Sb2Se3, sheet by RPBE -> electron affinity 4.31 eV
Hg3Zn5Se8 (Pm, No. 6), -1% biaxial strain in the (001) plane by Stillinger-Weber (force field) -> strain energy per atom 1.770 meV per atom, mean biaxial stress (tension positive) -1.146 GPa
rock-salt NbC, at 10 GPa by r2SCAN meta-GGA (remark: doubtful: it includes the strain energy of another functional's geometry) -> H − HZB -682.1 meV per atom
NaLiSc2Hf4O12 (Pm, No. 6) by DFT (PBEsol) -> volume 11.6 Å3/atom
LaRuCo2Ga6 (Cmcm, No. 63) by DFT (PBE) -> volume 17.9 Å3/atom
RuCo2PtSi8 (P4/mmm, No. 123) by DFT-LDA -> electronic density of states near the Fermi level (within about 0.4 eV) 0.309 states/eV per atom
Cd4STe2Se (Pmm2, No. 25) by r2SCAN meta-GGA -> unit-cell edge length a 4.454 Å, unit-cell edge length b 8.915 Å, unit cell dimension c 6.247 Å, mass density 5.462 g/cm3, average nearest-neighbor distance ⟨dNN⟩ 2.664 Å
RuCoNi2Si8 (P2/m), at 2.5 GPa by DFT (PBEsol) -> theoretical bandgap 0.00 eV
WMo3O8 (P-6m2, No. 187), +2% uniaxial strain along [1-100] by DFT-LDA -> conduction-band effective mass 0.64 m_0
CaZnGeSb2 (P-6m2) by LAK -> electronic density of states near the Fermi level (within about 0.2 eV) 0.300 states/eV per atom
LiRh3 (Imm2), +1.6% biaxial strain in the (100) plane by PET-MAD-S 1.6 (machine-learned potential) -> volume 13.5 Å3/atom
Na3LiCl3I (R3m), +2% biaxial strain in the (0001) plane by SevenNet-l3i5+D3(BJ) (machine-learned potential) -> strain energy per atom 2.511 meV per atom, mean biaxial stress (tension positive) 0.850 GPa
LaFe3Si2 (P6/mmm, No. 191), spins ferromagnetic by PW91 -> electronic density of states near the Fermi level (within about 0.4 eV) 1.018 states/eV per atom, DOS spin polarization near EF -55.71 %, largest atomic spin magnetic moment 1.328 μB
NaBiS2 (I41/amd) by LDA (VWN) (remark: doubtful: it includes the strain energy of another functional's geometry) -> structural energy difference relative to the P4/mmm form -59.04 meV per atom
PbSi5Ge6 (P3m1, No. 156) by DFT (PBE) -> E_form 0.12 eV atom⁻¹
Mo2Al (I4/mmm) by DFT (PBEsol) -> volume 15.2 Å3/atom